{"formula": "single-layer WSe2", "case": "one impact of a neutral 25 eV Kr atom, at normal incidence, trajectory 0.51 Å from the outermost Se and 1.48 Å from W lying 1.7 Å below the top, 0 K substrate, depths referenced to the uppermost host atom, positive downward, negative above it", "xc": "r²SCAN molecular dynamics", "remark": "one trajectory, not a mean", "lattice kinetic energy of the slab at time 73.6 fs [eV]": 11.62, "lattice kinetic energy of the slab at time 107 fs [eV]": 10.72, "lattice kinetic energy of the slab at time 135.2 fs [eV]": 6.62, "lattice kinetic energy of the slab at time 161.4 fs [eV]": 6.29, "lattice kinetic energy of the slab at time 187.3 fs [eV]": 7.22, "lattice kinetic energy of the slab at time 228.5 fs [eV]": 6.55}
{"formula": "amorphous ternary oxide containing indium and gallium in a mole ratio of 1 to 1", "case": "In atom (neighbours O at 2.08, 2.10, 2.12, 2.16 and 2.17 Å; nearest metal Ga at 3.26 Å; 1.92 Å from the defect) at an O vacancy (charge +2; the missing O was bonded to 1 In and 2 Ga; nearest metals Ga at 1.8 Å, In at 1.9 Å, Ga at 2.9 Å, Ga at 3.2 Å and In at 3.7 Å)", "xc": "HSE06 on r²SCAN geometries", "remark": "such values missed their lab check, which had only other elements; a learned potential made the glass", "indium-115 quadrupolar coupling C_Q [MHz]": 340, "EFG asymmetry parameter η": 0.34}
{"formula": "NH3(ads) → NH2(ads) + H(ads) on Rh(111) at a F precoverage of 11.9 nm⁻²", "case": "surface cell area 1.01 nm²", "xc": "RPBE//rev-vdW-DF2", "remark": "not checked against measurements; the layer rearranges into a higher form than its reference, and a lower one may exist", "reaction energy E_rxn, non-interacting separate adsorbates [eV]": 2.58}
{"formula": "wurtzite-type AlN(0001) capacitor with Ti-terminated TiN(111) electrodes at zero bias", "case": "8 cation planes thick, rock-salt TiN strained to fit the film, abrupt single-domain model, with 1/3 N added for each outermost cation at its top interface, polarized away from the top interface", "xc": "RPBE on r²SCAN+rVV10 geometries", "remark": "the same calculation in HSE06 missed its lab check", "electron Schottky barrier height with polarization pointing away from the interface [eV]": 2.60, "n-type SBH (polarization into the interface) [eV]": 2.18, "hole Schottky barrier height with polarization pointing away from the interface [eV]": 1.73, "depth of the valence-band maximum below the electrode Fermi level (P toward the interface) [eV]": 2.15}
{"formula": "a-In-W-O (In:W = 5:1) containing an H_i defect", "xc": "DD-PBE0", "remark": "a learned potential made the glass; not checked against measurements; single trapped electrons weren't searched, and may be lower in hybrids", "standard deviation among sites of the thermodynamic charge transition level (+1/-1) [eV]": 0.19, "site-to-site standard deviation of the +1/-1 thermodynamic transition level, allowing any energy-lowering hop in each charge state [eV]": 0.19, "site-to-site spread (1σ) in the (+1/-1) defect level with only the hydride included in charge state -1 [eV]": 0.20}
{"formula": "reaction Ru(hfac)2(CO)2(g) + SiH4(g) → Ru(s) + SiH3OC(CF3)(CHC(CF3)(O))(g) + Hhfac(g) + 2 CO(g)", "case": "Hhfac: hexafluoroacetylacetone (enol), hfac: hexafluoroacetylacetonate", "xc": "RPBE//rev-vdW-DF2", "remark": "this method missed its lab check, putting depositions too far uphill", "electronic energy change of the reaction, ΔE [eV]": 1.35, "Gibbs free energy change at 200 °C for gaseous reactants and products each at 1 bar [eV]": -0.52, "Gibbs free energy change at 300 °C for gaseous reactants and products each at 1 bar [eV]": -0.90, "Gibbs free energy change at 400 °C for gaseous reactants and products each at 1 bar [eV]": -1.28}
{"formula": "amorphous ternary oxide containing indium and gallium in a mole ratio of 1 to 5", "case": "O atom (bonded to 3 Ga; 2.64 Å from the defect) at an O vacancy with two H 3.9 and 4.1 Å away (charge 0; as two H on metals; the missing O was bonded to 3 Ga; the metals nearest to the vacant site are Ga at 2.1 Å, Ga at 2.1 Å, Ga at 2.8 Å, Ga at 2.9 Å and Ga at 2.9 Å)", "xc": "r2SCAN meta-GGA", "remark": "such values missed their lab check; a learned potential made the glass; includes a lasting rearrangement of the glass", "¹⁷O C_Q [MHz]": 4.63, "EFG asymmetry parameter η": 0.85}
{"formula": "B-doped Σ9 (114)[1-10] symmetric tilt grain boundary in fcc Ir", "case": "interstitially segregated, 0.8 solute atoms per square nanometre", "xc": "r²SCAN + Landauer transport", "remark": "this method missed its lab check on pure metals' clean boundaries; a lower structure may exist; may not be converged", "ΔγGB (specific resistance change from the clean GB) [fΩ m²]": -0.019, "AR [fΩ m²]": 0.531, "mean electron reflection probability [%]": 52.1, "Landauer conductance per unit cross-sectional area [×10¹⁵ S/m²]": 0.9799}